DFT results

DFT (LDA) gives Zn3La2Ge in Pmm2 a volume per atom of 22.0 Å^3/atom.
optB88-vdW predicts that Pt2YBa in P4/mmm has a density of states within about 0.2 eV of the Fermi energy of 0.476 states/eV per atom and a mean carrier speed at the Fermi energy of 5.629 10⁵ m/s.